otherwise H-covered Si(110), reaction SiHCl3(g) → SiCl3* + H* (dissociative adsorption) at two bonded surface atoms (bare Si and bare Si), 1.25 nm² cell
functional: transition-state theory on RPBE//r2SCAN+rVV10
remark: r2SCAN+rVV10 missed its lab check on barriers
common logarithm of the barrier-crossing frequency per free site, in s⁻¹, from the gas at 1 Torr and 400 °C: -6.7
common logarithm of the barrier-crossing frequency per free site, in s⁻¹, from the gas at 1 Torr and 600 °C: -4.9
common logarithm of the barrier-crossing frequency per free site, in s⁻¹, from the gas at 1 Torr and 800 °C: -3.7
common logarithm of the barrier-crossing frequency per free site, in s⁻¹, from the gas at 1 Torr and 1000 °C: -2.8

Ge(110) surface with its remaining dangling bonds terminated by H, reaction Ge2H6(g) → GeH3* + GeH3* (dissociative adsorption) at two bonded surface atoms (bare Ge and bare Ge), cell cross-section 1.36 nm² parallel to the surface
functional: transition-state theory on RPBE//r2SCAN+rVV10
remark: r2SCAN+rVV10 missed its lab check on barriers
common logarithm of the barrier-crossing frequency per free site, in s⁻¹, from the gas at 1 Torr and 300 °C: -8.5
common logarithm of the barrier-crossing frequency per free site, in s⁻¹, from the gas at 1 Torr and 400 °C: -7.0
common logarithm of the barrier-crossing frequency per free site, in s⁻¹, from the gas at 1 Torr and 500 °C: -5.9

hydroxylated (101) surface of α-cristobalite SiO2, 4.9 OH nm⁻², all single silanols, reaction O-HfCl3* + Me2NNH2 → O-HfCl2(NHNMe2)* + HCl (co-reactant's ligand exchange; following O-H* + HfCl4 → O-HfCl3* + HCl; the grafted Hf is bonded to one O and one OH of the surface), cell cross-section 1.63 nm² parallel to the surface
functional: transition-state theory on RPBE//r2SCAN+rVV10
remark: r2SCAN+rVV10 missed its lab check on barriers; a barrierless path may exist; a lower path may exist; the products lie above the transition state; the saddle may be that of another motion
common logarithm of the barrier-crossing frequency per free site, in s⁻¹, from the gas at 1 Torr and 100 °C: -8.5
common logarithm of the barrier-crossing frequency per free site, in s⁻¹, from the gas at 1 Torr and 200 °C: -6.4
common logarithm of the barrier-crossing frequency per free site, in s⁻¹, from the gas at 1 Torr and 300 °C: -5.1
common logarithm of the barrier-crossing frequency per free site, in s⁻¹, from the gas at 1 Torr and 400 °C: -4.1

otherwise H-covered Si0.75Ge0.25(001)-2×1, strained to the lattice of Si (−1.0%), reaction SiHCl3(g) → SiHCl2* + Cl* (dissociative adsorption; SiHCl2 goes to the Ge atom and Cl to the Si atom) at the two atoms of one dimer (bare Si and bare Ge), 2.36 nm² cell
functional: transition-state theory on ωB97M-V//r2SCAN+rVV10
remark: r2SCAN+rVV10 missed its lab check on barriers; one random arrangement of the alloy
common logarithm of the barrier-crossing frequency per free site, in s⁻¹, from the gas at 1 Torr and 400 °C: 2.1
common logarithm of the barrier-crossing frequency per free site, in s⁻¹, from the gas at 1 Torr and 600 °C: 1.9
common logarithm of the barrier-crossing frequency per free site, in s⁻¹, from the gas at 1 Torr and 800 °C: 1.8
common logarithm of the barrier-crossing frequency per free site, in s⁻¹, from the gas at 1 Torr and 1000 °C: 1.8
log10 k_ads→TS (k in s⁻¹) at 400 °C: 9.5
log10 k_ads→TS (k in s⁻¹) at 600 °C: 10.0

otherwise H-covered 4H-SiC(0001) with bilayer steps, reaction C2H2(g) → C2H2* (addition to dangling bonds; one C atom bonds to the bare site) at a bare C atom at a step's edge, a neighbouring C bears H, 2.62 nm² cell
functional: transition-state theory on HSE06-D3(BJ)//r2SCAN+rVV10
remark: r2SCAN+rVV10 missed its lab check on barriers
common logarithm of the barrier-crossing frequency per free site, in s⁻¹, from the gas at 1 Torr and 1100 °C: 3.0
common logarithm of the barrier-crossing frequency per free site, in s⁻¹, from the gas at 1 Torr and 1350 °C: 3.2
common logarithm of the barrier-crossing frequency per free site, in s⁻¹, from the gas at 1 Torr and 1600 °C: 3.3

Si(001)-(2×1):Cl, reaction SiH2(g) + Cl* → SiH2Cl* (insertion in a surface bond) at a surface Ge atom next to Si, cell cross-section 2.36 nm² parallel to the surface
functional: transition-state theory on rev-vdW-DF2//r2SCAN+rVV10
remark: not checked against measurements; a higher saddle may lie on the way; a lower path may exist; a structure isn't fully relaxed
common logarithm of the barrier-crossing frequency per free site, in s⁻¹, from the gas at 1 Torr and 800 °C: 4.7
common logarithm of the barrier-crossing frequency per free site, in s⁻¹, from the gas at 1 Torr and 1000 °C: 4.3

H-covered, 2×2-reconstructed GaP(001) surface, reaction PH3(g) + H* → PH2* + H2(g) (exchange with a surface group; the molecule's H atom bonds to the surface group's H atom, and the rest of the molecule stays on the surface) at a surface P atom, each dimer carrying one hydrogen atom, supercell area 1.18 nm²
functional: transition-state theory on HSE06-D3(BJ)//r2SCAN+rVV10
remark: not checked against measurements
common logarithm of the barrier-crossing frequency per free site, in s⁻¹, from the gas at 1 Torr and 400 °C: -9.8
common logarithm of the barrier-crossing frequency per free site, in s⁻¹, from the gas at 1 Torr and 550 °C: -7.6
common logarithm of the barrier-crossing frequency per free site, in s⁻¹, from the gas at 1 Torr and 700 °C: -6.0
log10 k_ads→TS (k in s⁻¹) at 400 °C: -3.4
log10 k_ads→TS (k in s⁻¹) at 550 °C: -0.8
log10 k_ads→TS (k in s⁻¹) at 700 °C: 1.1

YF3 (010) surface, ligand transfer F* + SiCl2(CH3)2 → Cl* + SiFCl(CH3)2, which hands Cl to a top Y atom (originally bonded to 8 F), simulation cell with a 1.66 nm² cross-section parallel to the surface
functional: transition-state theory on r2SCAN+rVV10
remark: this method missed its lab check on barriers; a higher saddle may lie on the way; the saddle covers only a later part of the step
log10 of the gas-surface reaction rate per open site in s⁻¹ at 1 Torr and 150 °C, gas phase as the initial state: 0.0
log10 of the gas-surface reaction rate per open site in s⁻¹ at 1 Torr and 250 °C, gas phase as the initial state: 0.1
log10 of the gas-surface reaction rate per open site in s⁻¹ at 1 Torr and 350 °C, gas phase as the initial state: 0.2
log10 k_ads→TS (s⁻¹) at 150 °C, adsorbed state as reactant: 5.2
log10 k_ads→TS (s⁻¹) at 250 °C, adsorbed state as reactant: 6.5
log10 k_ads→TS (s⁻¹) at 350 °C, adsorbed state as reactant: 7.4

beta-Si3N4 (0001) surface, 6.0 NH2/nm² + 6.0 NH/nm², reaction N-H* + HfI4 → N-HfI3* + HI (first ligand exchange), cell cross-section 1.50 nm² parallel to the surface
functional: transition-state theory on ωB97M-V//r2SCAN+rVV10
remark: r2SCAN+rVV10 missed its lab check on barriers; a lower path may exist; the products lie above the transition state
common logarithm of the barrier-crossing frequency per free site, in s⁻¹, from the gas at 1 Torr and 400 °C: 4.2

clean rutile SnO2(110) surface, etch step CH3F(g) → CH3 (on 1 O) + F (on 1 Sn) (CH3F breaking its C-F bond), computational cell spanning 1.29 nm² in the surface plane
functional: transition-state theory on r2SCAN+rVV10
remark: not checked against measurements; sensitive to the slab's thickness
log10 of the elementary-step rate per free surface site in s⁻¹ from the gas at p = 1 Torr and T = 250 °C: -3.2
log10 of the elementary-step rate per free surface site in s⁻¹ from the gas at p = 1 Torr and T = 600 °C: -0.8
log10 of the elementary-step rate constant in s⁻¹ from the adsorbed state at T = 25 °C: -12.4
log10 of the elementary-step rate constant in s⁻¹ from the adsorbed state at T = 250 °C: -2.1
log10 of the elementary-step rate constant in s⁻¹ from the adsorbed state at T = 600 °C: 3.5

Si0.25Ge0.75(001)-2×1 with co-adsorbed H on surrounding sites, reaction Si2H6(g) → SiH3* + SiH3* (dissociative adsorption) at the two atoms of one dimer (bare Si and bare Si), cell cross-section 2.51 nm² parallel to the surface
functional: transition-state theory on HSE06-D3(BJ)//r2SCAN+rVV10
remark: r2SCAN+rVV10 missed its lab check on barriers; one random arrangement of the alloy
common logarithm of the barrier-crossing frequency per free site, in s⁻¹, from the gas at 1 Torr and 300 °C: 1.9
common logarithm of the barrier-crossing frequency per free site, in s⁻¹, from the gas at 1 Torr and 400 °C: 1.9
common logarithm of the barrier-crossing frequency per free site, in s⁻¹, from the gas at 1 Torr and 500 °C: 1.9
log10 k_ads→TS (k in s⁻¹) at 300 °C: 7.8
log10 k_ads→TS (k in s⁻¹) at 400 °C: 8.5
log10 k_ads→TS (k in s⁻¹) at 500 °C: 9.0

HfF4(100) with a single HfF4 unit added, ligand transfer F* + TiCl4 → Cl* + TiFCl3, which hands Cl to the added Hf atom (originally bonded to 6 F), simulation cell with a 1.52 nm² cross-section parallel to the surface
functional: transition-state theory on rev-vdW-DF2//r2SCAN+rVV10
remark: r2SCAN+rVV10 missed its lab check on barriers; a higher saddle may lie on the way; the products lie above the transition state
log10 of the gas-surface reaction rate per open site in s⁻¹ at 1 Torr and 350 °C, gas phase as the initial state: 3.9
log10 k_ads→TS (s⁻¹) at 150 °C, adsorbed state as reactant: 11.4
log10 k_ads→TS (s⁻¹) at 250 °C, adsorbed state as reactant: 11.6
log10 k_ads→TS (s⁻¹) at 350 °C, adsorbed state as reactant: 11.8

AlN(10-10), with one NH2 on each top Al and one H on each top N, reaction N-AlMe2* + NH2 → N-AlMe(CH2)* + NH3 (hydrogen abstraction by a radical; following N-H* + AlMe3 → N-AlMe2* + CH4; the grafted Al is bonded to one N and one NH2 of the surface), 0.93 nm² cell
functional: transition-state theory on HSE06-D3(BJ)//r2SCAN+rVV10
remark: not checked against measurements
common logarithm of the reaction rate in s⁻¹ per open site under 1 Torr of reactant gas at 100 °C: 2.9
common logarithm of the reaction rate in s⁻¹ per open site under 1 Torr of reactant gas at 200 °C: 2.9
common logarithm of the reaction rate in s⁻¹ per open site under 1 Torr of reactant gas at 300 °C: 3.0
common logarithm of the reaction rate in s⁻¹ per open site under 1 Torr of reactant gas at 400 °C: 3.1
log10 surface reaction rate constant (s⁻¹, from the adsorbed state, 100 °C): 9.4
log10 surface reaction rate constant (s⁻¹, from the adsorbed state, 200 °C): 9.7

fluorinated monoclinic HfO2(-111), with 18.3 F per nm², ligand transfer F* + BCl3 → Cl* + BFCl2, which hands Cl to a top Hf atom (originally bonded to 5 F and 3 O), 1.31 nm² cell
functional: transition-state theory on rev-vdW-DF2//r2SCAN+rVV10
remark: r2SCAN+rVV10 missed its lab check on barriers; a lower path may exist; a surface atom is also pulled from its site; the starting site has a lower form; the surface is metastable, as it has a lower form
log10 of the gas-surface reaction rate per open site in s⁻¹ at 1 Torr and 150 °C, gas phase as the initial state: -5.2
log10 of the gas-surface reaction rate per open site in s⁻¹ at 1 Torr and 250 °C, gas phase as the initial state: -3.9
log10 of the gas-surface reaction rate per open site in s⁻¹ at 1 Torr and 350 °C, gas phase as the initial state: -3.1
log10 k_ads→TS (s⁻¹) at 150 °C, adsorbed state as reactant: 2.4
log10 k_ads→TS (s⁻¹) at 250 °C, adsorbed state as reactant: 4.2
log10 k_ads→TS (s⁻¹) at 350 °C, adsorbed state as reactant: 5.4

bare anatase TiO2(101), etch step NF3(g) → F (on 1 Ti) + F (on 2 Ti) + NF (on 1 O), which frees NOF (NF3 breaking its N-F bond), 1.16 nm² cell
functional: transition-state theory on r2SCAN+rVV10
remark: not checked against measurements
log10 of the gas-surface reaction rate per open site in s⁻¹ at 1 Torr and 25 °C, gas phase as the initial state: -2.0
log10 of the gas-surface reaction rate per open site in s⁻¹ at 1 Torr and 250 °C, gas phase as the initial state: -0.4
log10 of the gas-surface reaction rate per open site in s⁻¹ at 1 Torr and 600 °C, gas phase as the initial state: 0.6
log10 k_ads→TS (s⁻¹) at 25 °C, adsorbed state as reactant: 2.4
log10 k_ads→TS (s⁻¹) at 250 °C, adsorbed state as reactant: 6.6
log10 k_ads→TS (s⁻¹) at 600 °C, adsorbed state as reactant: 9.0

hydroxylated α-Al2O3(0001) surface (15.3 bridging OH nm⁻²), reaction O-H* + B2H6 → O-B2H5* + H2 (first ligand exchange), cell cross-section 1.37 nm² parallel to the surface
functional: transition-state theory on RPBE//r2SCAN+rVV10
remark: r2SCAN+rVV10 missed its lab check on barriers; a lower path may exist; other bonds change too
common logarithm of the barrier-crossing frequency per free site, in s⁻¹, from the gas at 1 Torr and 100 °C: -25.0
common logarithm of the barrier-crossing frequency per free site, in s⁻¹, from the gas at 1 Torr and 200 °C: -19.3
common logarithm of the barrier-crossing frequency per free site, in s⁻¹, from the gas at 1 Torr and 300 °C: -15.6
common logarithm of the barrier-crossing frequency per free site, in s⁻¹, from the gas at 1 Torr and 400 °C: -13.0